| Formula | Space group | Functional | Remark | Mixing enthalpy with respect to Pmmm HfTiO4 and Pmmm ZrTiO4 [meV/atom] |
|---|---|---|---|---|
| ordered Hf0.25Zr0.25Ti0.5O2 | No. 47 | r²SCAN | doubtful: the cell and its end members may not have kept one structure | 0.487 |